Calculated properties

HfSnGeSiO8 [P-1] was studied in HSE03 (remark: doubtful: it includes the strain energy of another functional's geometry), where its energy of mixing from Sn2GeSiO8 and Hf2GeSiO8 in the C2/m structure equals 8.591 meV/atom.